Simulation summary

Compound  System  Theory  Length of the Al–C bond in the adsorbed state [Å]  Internal C-C bond length of the adsorbate [Å]
Al(Me-amd) adsorbed on Al/Cu-terminated η2-CuAl(001) (axes b < c < a)  Me-amd: N,N'-dimethylacetamidinate  rev-vdW-DF2  2.54  1.52